First-principles data

Crystal  Space group  System  Theory  Result
Na2SrSnTe4  I-42m  -  DFT (r2SCAN)  computed bandgap 0.75 eV
HgZnSe2  P-4m2  at 6 GPa  DFT (r2SCAN)  cell volume per atom 23.8 Å³/atom
Ba2TaSnO6  P4/mmm  at a pressure of 4 GPa  DFT (PBEsol)  computed bandgap 0.00 eV
In3BNP3  Cm  -  MACE-MPA-0 (machine-learned potential)  cell volume per atom 20.2 Å³/atom